Compound; Space group; Functional; Result
tetragonal RhPd9Pt2; P4/mmm; DFT (r2SCAN); "electrons per atom (filled shells, Rh 4d) 8.1; band centre from the Fermi level (filled shells, Rh 4d) -2.46 eV; electrons per atom (filled shells, Pd 4d) 9.2; band centre from the Fermi level (filled shells, Pd 4d) -2.76 eV; electrons per atom (filled shells, Pt 5d) 9.0; band centre from the Fermi level (filled shells, Pt 5d) -2.93 eV"
tetragonal LaMgAu2Ga; I-4m2; DFT (r2SCAN); "electrons per atom (filled shells, La 5d) 2.2; band centre from the Fermi level (filled shells, La 5d) -2.44 eV; electrons per atom (filled shells, La 4f) 0.2; band centre from the Fermi level (filled shells, La 4f) -1.94 eV; electrons per atom (filled shells, Au 5d) 9.6; band centre from the Fermi level (filled shells, Au 5d) -5.11 eV"